DFT results

When Ru3Ge7 (space group Im-3m) is calculated with r²SCAN, from the optical spectrum, the intraband plasma energy ħω_p is 3.08 eV.

We ran r²SCAN+rVV10, from the optical spectrum on Ru5Rh4 (space group R-3m) and found that its intraband plasma energy ħω_p is 7.45 eV.

When Ga2Sb2Te5 (space group P-3m1) is calculated with r²SCAN, from the optical spectrum, the intraband plasma energy ħω_p is 3.19 eV.

When ZrCu2Si2 (space group I4/mmm) is calculated with r²SCAN, from the optical spectrum, the intraband plasma energy ħω_p is 3.10 eV.

When WPd12 (space group Im-3) is calculated with r²SCAN, from the optical spectrum, the intraband plasma energy ħω_p is 2.33 eV.

We ran r²SCAN, from the optical spectrum on Ta2CN (space group P4/mmm) and found that its intraband plasma energy ħω_p is 9.32 eV.

When Sr2Rh3Ga (space group R-3m) (wavelength: 1000, thickness: 10) is calculated with r²SCAN, from the optical spectrum, the intraband plasma energy ħω_p is 3.87 eV.

When Ni5Zn2Si (space group I4/mmm) is calculated with r²SCAN, from the optical spectrum, the intraband plasma energy ħω_p is 4.78 eV.

When Fe5AlSi4 (space group P4/mmm) is calculated with r²SCAN, from the optical spectrum, the intraband plasma energy ħω_p is 4.09 eV.

We ran PBEsol, from the optical spectrum on MoNi8 (space group I4/mmm) (wavelength: 633, thickness: 10) and found that its intraband plasma energy ħω_p is 3.88 eV.

When YMoC2 (space group Pnma) is calculated with r²SCAN, from the optical spectrum, the intraband plasma energy ħω_p is 3.22 eV.

We ran r²SCAN, from the optical spectrum on BaZnSn (space group P63/mmc) and found that its intraband plasma energy ħω_p is 1.57 eV.

When Co3Ni13 (space group Im-3m) is calculated with r²SCAN+rVV10, from the optical spectrum, the intraband plasma energy ħω_p is 6.44 eV.

When CuMn2Te4 (space group Fd-3m) is calculated with r²SCAN, from the optical spectrum, the intraband plasma energy ħω_p is 3.16 eV.

When Y3Cu2Ga3 (space group Cmcm) is calculated with r²SCAN, from the optical spectrum, the intraband plasma energy ħω_p is 3.13 eV.

We ran r²SCAN, from the optical spectrum on Rh2Sn (space group Pnma) and found that its intraband plasma energy ħω_p is 2.54 eV.